First-principles data

formula & space group & system & theory & remark & result \\
\hline
ZrSnC2 & P3m1 & neutral Sn vacancy (site 3 of 4), 48-atom cell & DFT-PBE & - & average outward movement of the atoms coordinating the defect site 1.531 angstrom; largest displacement magnitude among host-lattice atoms 2.007 angstrom \\
NbWMo2S8 & P-6m2 & - & GFN1-xTB (tight binding) & doubtful: the cell and its end members may not have kept one structure & WMoS4–NbMoS4 mixing energy (P-6m2 endmembers as reference) -3.075 meV per atom \\
rock-salt lead monoselenide & Fm-3m & neutral Li interstitial defect (Li_{i}), 32-atom cell, chemical potentials of the pure elements & MS2 & doubtful: it includes the strain energy of another functional's geometry & E_form -0.39 eV \\
ordered InSe0.125S0.875 & Cm & - & PET-MAD-S 1.6 (machine-learned potential) & - & S-wave velocity of the polycrystalline material 2.007 km/s; Θ_D (elastic) 226.2 K \\
FePt2Ni2 & R-3m & - & DFT-PBEsol & - & E_form 0.01 eV per atom \\
tetragonal lanthanum oxide chloride & P4/nmm & (100) surface plane, d_slab = 8.3 Å & PBE+D3(BJ) & doubtful: it includes the strain energy of another functional's geometry & surface energy 0.84 J/m2 \\
ordered W0.5Mo0.5S2 & - & W-site In (In_{W}) in a sheet, 1/6 substitution & hybrid DFT (HSE06) & - & valence band maximum below the vacuum level 6.15 eV \\
InGaN2 & R3m & (11-20) surface, 10.2 Å film & PET-OMat-S+D3(BJ) (machine-learned potential) & - & surface energy 1.60 J/m2 \\